Simulation summary

We ran r2SCAN on r2SCAN+rVV10 geometries on a free-standing TiO<sub>2</sub>(001) thin film (rutile, P42/mnm, 10 cation layers) ((2×2) surface cell, 4 × (O → NH) substitution per face per 84 Å²) (remark: not checked against measurements; these methods wrongly put other TiO2 phases below rutile) and found that its energy relative to the bulk rutile (P42/mnm) phase and free NH3 and H2O at 0 K is 593.1 meV per cation.